DFT results

## amorphous Ga-Zn oxide (Ga:Zn = 1:2), Zn atom (neighbours O at 1.87, 1.94 and 1.95 Å; nearest metal Zn at 2.98 Å; 2.09 Å from the defect) at an O vacancy (charge +1; the missing O was bonded to 1 Ga and 3 Zn; nearest metals Ga at 2.0 Å, Zn at 2.1 Å, Zn at 2.3 Å, Zn at 2.4 Å and Zn at 3.5 Å)
LAK on r2SCAN geometries results
remark: a learned potential made the glass; this form is never the stable one in HSE06
s-projected atomic spin population (PAW sphere): 0.006 electrons
spin-up minus spin-down p occupancy of the atom's PAW sphere: 0.013 electrons
local d spin magnetization in the PAW sphere: 0.013 electrons

## diamond cubic Si (Fd-3m), Au on Si's site next to interstitial C, charge 0, spin 3/2, about Cs symmetry, nucleus: Si with 1 C at 1.83 Å, 3 Si at 2.32 to 2.50 Å and 1 Au at 2.48 Å, 1.83 Å from the atom with the most spin
DD-PBE0 on HSE06 geometries results
remark: a state with opposed spins is lower; the ground state is unsure; the isotropic part lacks core polarization
²⁹Si isotropic hyperfine coupling constant: 10.6 MHz
b(²⁹Si) (A∥ = a + 2b): -5.25 MHz

## perovskite SrTiO3 with 1 Zr for Ti in 4 formula units, (110) film at +2% biaxial strain, space group P1, pseudocubic axes a ≤ b, single domain at 0 K and fixed strain
LDA results
remark: the same calculation in r2SCAN+rVV10 missed its lab check; for one orientation of the dopants; the cell is polar, so this may be a frozen ferroelectric's response; omits the quantum motion that keeps real SrTiO3 non-polar
lowest principal static k-value: 47.2
second-largest eigenvalue of the total (electronic + ionic) dielectric tensor: 91.3
largest eigenvalue of the static dielectric tensor: 140

## gallium-doped Al0.67Sc0.33N, hexagonal BN-like polymorph with planarity enforced, 8.33% cation-site doping, film constrained in plane to the (0001) net of the wurtzite phase, equibiaxial strain -2%, alloy modeled by one Al28Sc16Ga4N48 SQS
HSE06 on r2SCAN+rVV10 geometries results
remark: not checked against measurements
energy of the highest occupied state measured from the wurtzite film's, with the anions as the common reference: 1.51 eV
conduction band offset (this phase's CBM minus the wurtzite film's, aligned on the anions): -0.60 eV

## the transition state of the gas-phase oxidative addition Mo(CO)5 + CH3CH2I → Mo(C2H5)I(CO)5, singlet path
ωB97X-D3(BJ) results
abs(ν_imag): 397 1/cm
Hirshfeld fragment charge (first reactant): -0.05 e

## wurtzite GaN (P63mc), As on Ga's site, neutral
r²SCAN results
on-site force constant of As along the softest direction: 15.8 eV/Å²
on-site force constant of As along the intermediate principal axis: 15.8 eV/Å²
As self-force constant along the stiffest principal axis: 20.2 eV/Å²

## Si_2O≡Si dangling bond near the interface in Si(001)/SiO2/HfO2, 0.6 Å into the Si from interface 1, the upper (001) face of Si against SiO2, total charge 0, reaction: Si• + NH3 → Si-NH2 + H
r2SCAN+rVV10 + transition-state theory with a kT/h prefactor results
remark: one path at one site in one model; the bonds that change differ from those named; the released atom ends up bonded, not free; may include a change elsewhere in the stack; the products have a lower arrangement; not checked against measurements
log10(k_rev/s⁻¹) with zero-point energy correction at 125 °C: 3.3
log10(k_rev/s⁻¹) with zero-point energy correction at 400 °C: 7.4

## the gas-phase abstraction TaI5 + H → TaI4 + HI
r2SCAN-D4//ωB97X-D3(BJ) results
remark: the same calculation in ωB97M-V missed its lab check on activation energies; strong spin-orbit coupling is left out
Δ‡H at 298 K (doublet PES, referenced to separated reactants): -18.3 kJ/mol

## rutile TiO2 with 1 Be for Ti and 1 interstitial Be in 8 formula units, lowest arrangement found, stress-free, space group P1
r2SCAN+rVV10 results
remark: not checked against measurements; the rutile cell is partly reconstructed
proportion of the valence band edge derived from oxygen states: 0.96
Ti contribution to the conduction band minimum: 0.91
O contribution to the conduction band minimum: 0.09

## Ag at the Σ13 (510)[001] symmetric tilt grain boundary in bcc Mo, substituting on the most open Mo site, one solute atom per 0.76 nm²
r²SCAN results
remark: this method missed its lab check
energy change on moving the solute from a substitutional site in bulk Mo to the segregation site: -1.19 eV

## gas-phase reaction Mo(thd)3 + H2 → MoH(thd)2 + Hthd, thd: 2,2,6,6-tetramethyl-3,5-heptanedionato
ωB97M-V//PBE0-D3(BJ) results
remark: not checked against measurements; the saddle lies below the separated products; oxidative addition wasn't searched
one-step barrier height in enthalpy at 298 K with respect to the free reactants: 138.8 kJ/mol
ΔG‡ (298 K, 1 bar), one step, relative to separated reactants: 173 kJ/mol
ΔG‡ (500 K, 1 bar), one step, relative to separated reactants: 198 kJ/mol
ΔG‡ (700 K, 1 bar), one step, relative to separated reactants: 224 kJ/mol

## the gas-phase reaction Mo(N(CH3)2)4 + SiH3NHSiH3 → Mo(N(SiH3)2)(N(CH3)2)3 + HN(CH3)2, second reactant: a molecular model of an imide bridge; surface modeled: silicon nitride
ωB97M-V//ωB97X-D3(BJ) results
Eckart transmission coefficient for the highest-energy transition state at 100 °C: 2.3
Eckart transmission coefficient for the highest-energy transition state at 200 °C: 1.7
Eckart transmission coefficient for the highest-energy transition state at 300 °C: 1.4
Eckart transmission coefficient for the highest-energy transition state at 400 °C: 1.3

## monoclinic HfZrO4 (Pc), vacant O site paired with a vacant O site, polar orthorhombic phase, Hf and Zr in alternate (001) planes, charge +1, spin 1/2, on the O site with 1 Hf and 2 Zr at a mean 2.11 Å and the O site with 2 Hf and 2 Zr at a mean 2.19 Å, about C1 symmetry, nucleus: Zr with 5 O at 2.03 to 2.29 Å, 3.93 Å from the atom with the most spin
HSE06 results
remark: the isotropic part is numerically unsure by about 3 MHz; the isotropic part lacks core polarization
⁹¹Zr Fermi contact term A_iso: -21.5 MHz

## Se-site Te in free-standing GaSe single layer
HSE06 results
remark: a lower bound, as the guest's own compounds aren't counted; not checked against measurements
uncharged-defect formation energy (Ga-rich, μ_Te from solid Te): -0.84 eV
uncharged-defect formation energy (Se-rich, μ_Te from solid Te): 0.58 eV

## gas-phase ion-pair formation e⁻ + SiPhCl2 → SiCl2⁻ + Ph⁺ + e⁻
PBE0-D3(BJ)//ωB97X-D3(BJ) results
remark: not checked against measurements
thermochemical threshold at 0 K: 9.53 eV

## 180° wall with an (100) wall plane in the polar o-phase (Pca2_1) of HfO2, with the tetragonal pattern reversed and the polar layers in register, strained across the polar axis by 0% along a and +3% along b
HSE06 on r2SCAN+rVV10 geometries results
remark: not checked against measurements
domain wall energy: 356.7 mJ/m²
coherent wall-motion barrier per step with O passing through the cation plane: 34.0 mJ/m²

## CoCp2 adsorbed on bare Ru(0001), coverage 0.99 per nm², intact
r2SCAN+rVV10 results
slab deformation energy: 0.12 eV
adsorbate distortion energy: 0.49 eV
E_int between the deformed adsorbate and surface: -2.52 eV
nonlocal dispersion contribution to the adsorption energy: -0.78 eV

## Ge, vacancy paired with the vacancy, at the measured lattice, charge -2, spin 1, about C2h symmetry, nucleus: Ge with 4 Ge at 2.45 to 2.49 Å, 4.41 Å from the atom with the most spin, mean of 2 alike
r2SCAN on HSE06 geometries results
remark: the ground state is unsure; probably depends on the cell's size; the isotropic part lacks core polarization
isotropic ⁷³Ge hyperfine constant: -5.52 MHz
⁷³Ge dipolar hyperfine constant T (A∥ = a_iso + 2T): -0.13 MHz

## gas-phase ion-pair formation e⁻ + AlMe(NHtBu) → AlMe⁺ + NHtBu⁻ + e⁻
ωB97M-V//ωB97X-D3(BJ) results
remark: not checked against measurements
thermochemical threshold at 0 K: 9.55 eV

## gaseous MoF(NH2), name: amidofluoromolybdenum
binary-encounter-Bethe (BEB) theory on Hartree-Fock orbitals with an ωB97M-V threshold results
remark: not checked against measurements; Hartree-Fock's electronic state may differ from DFT's
⟨σ_ion v⟩ for Maxwellian electrons at kT_e = 2 eV: 3.6e-16 m³/s
⟨σ_ion v⟩ for Maxwellian electrons at kT_e = 3 eV: 2.3e-15 m³/s
⟨σ_ion v⟩ for Maxwellian electrons at kT_e = 5 eV: 1.2e-14 m³/s
⟨σ_ion v⟩ for Maxwellian electrons at kT_e = 10 eV: 5.9e-14 m³/s

## Hf0.5Zr0.5O2 in the polar orthorhombic Pca2_1 phase, (001)-oriented film at -1% biaxial strain, single Hf16Zr16O64 special quasirandom structure
LDA results
remark: not checked against measurements
a lattice parameter: 5.146 Å
unit-cell parameter b: 4.947 Å
unit-cell parameter c: 5.049 Å

## AlN, interstitial N, charge 0, spin 1/2, about Cs symmetry, nucleus: N with 4 Al at 1.85 to 1.92 Å, 3.72 Å from the atom with the most spin, mean of 2 alike
r2SCAN on HSE06 geometries results
remark: in a test radical the isotropic part was over 25% off the all-electron value
¹⁴N isotropic hyperfine coupling constant: 4.21 MHz
¹⁴N anisotropic hyperfine constant b (A∥ = a + 2b): 1.27 MHz

## lone Co atom on a substrate-free pristine 1T-ZrS2 single layer, as adsorbed, periodic sheet model with 48 atoms
HSE06+rVV10 on r2SCAN+rVV10 geometries results
remark: the spin state depends on the k-mesh
ε_HOMO relative to E_vac on the atom's side: -5.22 eV
LUMO level, with the atom-side vacuum level as zero: -4.91 eV

## gas-phase reaction In(NEt2) → In(NHEt) + C2H4
ωB97M-V//PBE0-D3(BJ) results
remark: not checked against measurements
ΔrH(298 K): 81.3 kJ/mol
Gibbs free energy of reaction at 298 K and 1 bar: 30 kJ/mol
Gibbs free energy of reaction at 500 K and 1 bar: -5 kJ/mol
Gibbs free energy of reaction at 700 K and 1 bar: -40 kJ/mol